InGaZnO4 (R3m) with Si on 11.1% of the In sites (1.4×10²¹ cm⁻³), crystal with Ga and Zn in separate layers, periodic array of neutral dopants, at the undoped r2SCAN lattice, no spin-orbit coupling by r2SCAN (remark: not checked against measurements) => band velocity relative to the undoped band's (corrected for the array's band folding, at the Fermi surface) 0.98, spectral weight kept by the unfolded band (at the Fermi surface) 95 %, share of the band on Si (at the Fermi surface) 1.0 %, share of the band on the replaced atom before doping (at the Fermi surface) 3.0 %
heavily hydrogen-doped SnO₂ (P42/mnm) with 1.56% oxygen-site substitution (8.6×10²⁰ cm⁻³), periodic neutral impurities, r2SCAN lattice of the undoped host, spin-orbit coupling neglected by r2SCAN (remark: not checked against measurements) => band velocity relative to the undoped band's (corrected for the array's band folding, at the Fermi surface) 0.85, spectral weight kept by the unfolded band (at the Fermi surface) 86 %, share of the band on H (at the Fermi surface) 0.6 %, share of the band on the replaced atom before doping (at the Fermi surface) 0.7 %
SiGe (F-43m) with Al on 3.7% of the Si sites (8.7×10²⁰ cm⁻³), ordered alloy, periodic array of neutral dopants, at the undoped r2SCAN lattice, no spin-orbit coupling by LAK on r2SCAN geometries (remark: not checked against measurements) => band velocity relative to the undoped band's (corrected for the array's band folding, at the Fermi surface) 0.98, spectral weight kept by the unfolded band (at the Fermi surface) 90 %, share of the band on Al (at the Fermi surface) 3.8 %, share of the band on the replaced atom before doping (at the Fermi surface) 1.5 %
GaN:Ge (P6_3mc, N_Ge = 9.2×10²⁰ cm⁻³, substitutional on 2.08% of the Ga sublattice), periodic neutral impurities, r2SCAN lattice of the undoped host, spin-orbit coupling neglected by LAK on r2SCAN geometries (remark: not checked against measurements) => band velocity relative to the undoped band's (corrected for the array's band folding, at the Fermi surface) 1, spectral weight kept by the unfolded band (at the Fermi surface) 97 %, share of the band on Ge (at the Fermi surface) 2.2 %, share of the band on the replaced atom before doping (at the Fermi surface) 0.8 %
La-doped ZnO (P63mc, 6.25% of Zn sites substituted, 2.6×10²¹ cm⁻³), periodic neutral impurities, r2SCAN lattice of the undoped host, spin-orbit coupling neglected by TASK on r2SCAN geometries (remark: not checked against measurements) => band velocity relative to the undoped band's (corrected for the array's band folding, at the Fermi surface) 0.99, spectral weight kept by the unfolded band (at the Fermi surface) 85 %, share of the band on La (at the Fermi surface) 5.7 %, share of the band on the replaced atom before doping (at the Fermi surface) 2.7 %
cubic SiC (3C, F-43m) with 3.7% of the carbon atoms replaced by aluminum (1.8×10²¹ cm⁻³), periodic neutral impurities, r2SCAN lattice of the undoped host, spin-orbit coupling neglected by LAK on r2SCAN geometries (remark: not checked against measurements) => band velocity relative to the undoped band's (corrected for the array's band folding, valence band, at the level that one hole per dopant would reach) 0.70, spectral weight kept by the unfolded band (valence band, at the level that one hole per dopant would reach) 65 %, share of the band on Al (valence band, at the level that one hole per dopant would reach) 1.3 %, share of the band on the replaced atom before doping (valence band, at the level that one hole per dopant would reach) 2.7 %
cubic SiC (3C, F-43m) with 3.7% of the silicon atoms replaced by aluminum (1.8×10²¹ cm⁻³), periodic neutral impurities, r2SCAN lattice of the undoped host, spin-orbit coupling neglected by r2SCAN (remark: not checked against measurements) => band velocity relative to the undoped band's (corrected for the array's band folding, at the Fermi surface) 0.91, spectral weight kept by the unfolded band (at the Fermi surface) 85 %, share of the band on Al (at the Fermi surface) 3.5 %, share of the band on the replaced atom before doping (at the Fermi surface) 1.0 %